| Compound | Symmetry | Case | Theory | Remark | Result |
|---|---|---|---|---|---|
| SiTe2 | Ibam | ε_biax = +1.5% in the (001) plane, all other strains zero | vdW-DF-cx | - | energy relative to the unstrained cell 1.676 meV/atom; mean in-plane stress, positive in tension 0.476 GPa |
| Sr2ZnTe2F2 | P-4m2 | +2.4% isotropic strain within the (100) plane | DFT (r2SCAN) | - | energy relative to the unstrained cell 8.581 meV/atom; mean in-plane stress, positive in tension 2.307 GPa |
| Mg2Cd2STe3 | Cm | -1.2% isotropic strain within the (001) plane | BEEF-vdW | - | energy relative to the unstrained cell 1.656 meV/atom; mean in-plane stress, positive in tension -0.590 GPa |
| Cd2Zn3S2Se3 | Imm2 | uniaxially strained by -0.75% along [010] | DFT (PBEsol) | - | energy relative to the unstrained cell 0.273 meV/atom; uniaxial stress, positive in tension -0.504 GPa |
| SnGe3SeTe3 | Pm | -1.5% isotropic strain within the (001) plane | DFT-LDA | - | energy relative to the unstrained cell 2.483 meV/atom; mean in-plane stress, positive in tension -0.999 GPa |
| LiIrTe2 | P-3m1 | [11-20]–[1-100] shear strain: +6.75% | BLYP | - | energy relative to the unstrained cell 14.74 meV/atom; shear stress 2.913 GPa |
| orthorhombic MgSiN2 | Pna21 | uniaxially strained by +2.4% along [100], zero transverse strain | DFT (PBEsol) | - | energy relative to the unstrained cell 5.793 meV/atom; uniaxial stress, positive in tension 7.176 GPa |
| TaInS2 | P-6m2 | +2.4% uniaxial strain along [0001], other dimensions held | TM | doubtful | energy relative to the unstrained cell 5.165 meV/atom |
| 3R-CuAlO2 | - | +3% isotropic strain within the (10-10) plane | DFT-LDA | - | energy relative to the unstrained cell 26.15 meV/atom; mean in-plane stress, positive in tension 13.78 GPa |
| GaAl2PSb2 | P3m1 | ε_biax = +3.6% in the (0001) plane, all other strains zero | DFT (PBEsol) | - | energy relative to the unstrained cell 26.45 meV/atom; mean in-plane stress, positive in tension 4.209 GPa |
| SrLu2S2H4 | I4/mmm | uniaxially strained by +1% along [100] | DFT (r2SCAN) | - | energy relative to the unstrained cell 0.660 meV/atom; uniaxial stress, positive in tension 1.440 GPa |
| GaAlN2 | R3m | -1% isotropic strain within the (10-10) plane | DFT (PBEsol) | - | energy relative to the unstrained cell 2.749 meV/atom; mean in-plane stress, positive in tension -4.071 GPa |
| AlZn3 | R-3m | +1.5% isotropic strain within the (0001) plane | DFT (r2SCAN) | doubtful: the k-mesh, or the interpolation on it, may be too coarse | energy relative to the unstrained cell 3.257 meV/atom; mean in-plane stress, positive in tension 1.547 GPa |
| zinc-blende HgSe | - | +1% isotropic strain within the (110) plane | DFT (r2SCAN) | - | energy relative to the unstrained cell 1.268 meV/atom; mean in-plane stress, positive in tension 0.705 GPa |
| NbPtGa | F-43m | uniaxially strained by -1% along [001] | DFT (PBEsol) | - | energy relative to the unstrained cell 0.847 meV/atom; uniaxial stress, positive in tension -1.388 GPa |
| CdInGaSe2Te2 | C2 | uniaxially strained by -2.4% along [001] | DFT (r2SCAN) | - | energy relative to the unstrained cell 1.593 meV/atom; uniaxial stress, positive in tension -0.660 GPa |